Computed values

compound	system	functional	remark	result
SiH3Cl adsorbed on the α-cristobalite SiO2 (101) surface (4.9 single silanols nm⁻²)	molecularly adsorbed at 0.61 per nm²	r2SCAN+rVV10	-	E_def,surf 0.08 eV; distortion energy of the adsorbate, E_dist,ads 0.02 eV; adsorbate-slab interaction energy, excluding deformation energies -0.48 eV; nonlocal vdW term of the adsorption energy -0.16 eV; change in vibrational zero-point energy (ZPE) due to adsorption 0.04 eV; highest harmonic ν̃ of the adsorbate 2299 cm^-1
gas-phase dissociative electron attachment e⁻ + SiMe3(NMe2) → SiMe2(NMe2) + CH3⁻	-	CCSD(T)//ωB97X-D3(BJ)	not checked against measurements	thermodynamic threshold (T = 0 K) 3.80 eV
gas-phase ion-pair process e⁻ + SiH3(CF3) → SiH3⁺ + CF3⁻ + e⁻	-	r2SCAN-D4//ωB97X-D3(BJ)	not checked against measurements	thermodynamic threshold (T = 0 K) 10.14 eV
Ir(111)-(2×2)-O (θ = 1/4, fcc sites)	surface Ir atom (bonded to 9 Ir, and to N of the adsorbate; 1.1 Å below the adsorbate-free surface's top heavy atom) beside reacted SiH(NMe2)3 (rearranged), 0.98 nm⁻² coverage	RPBE ΔSCF on r2SCAN+rVV10 geometries	its lab check passed, but had no case like this; other products may be lower	Ir 4f7/2 binding energy (referenced to the Fermi level, calibrated to one measured line) 60.63 eV; binding energy offset of the iridium 4f7/2 photoemission peak from the substrate's own peak -0.17 eV
w-AlN:La with La at 33.3% of cation sites	(0001) film, 0% epitaxial strain, one Al32La16N48 SQS supercell	r2SCAN+rVV10	not checked against measurements	c-axis longitudinal acoustic velocity with piezoelectric stiffening 7.12 km s⁻¹
SiO2/Si(001) system with nitrogen incorporation	O atom (bonded to 2 Si at 1.62 to 1.65 Å with an angle of 153°; 3.1 Å from the defect's centre; 0.9 Å into the amorphous SiO2 from the interface) at an N dangling bond (backed by two Si) with S in place of the N (charge 0; 2.1 Å into the amorphous SiO2 from the interface) in a stack	HSE06 ΔSCF	atoms' shifts narrowly missed their lab check; one small model of the interface	O 1s core-level shift (CLS) referenced to the same atom in the defect-free cell 0.13 eV
m-Hf0.5Zr0.5O2 (-111) slab in vacuum (P21/c, 3 cation layers)	Hf/Zr/Hf/Zr plane sequence, bare faces	r2SCAN+rVV10	not checked against measurements	bond length averaged over cation layer 1 as counted from each of the two surfaces 2.114 Å; bond length averaged over cation layer 2 as counted from each of the two surfaces 2.134 Å
GaMe3 adsorbed on chlorinated monoclinic HfO2(-111), with 2.3 terminal Cl and 6.9 bridging Cl per nm²	molecularly adsorbed at 0.76 per nm²	r2SCAN+rVV10	-	E_def,surf 0.01 eV; distortion energy of the adsorbate, E_dist,ads 0.03 eV; adsorbate-slab interaction energy, excluding deformation energies -0.55 eV; nonlocal vdW term of the adsorption energy -0.29 eV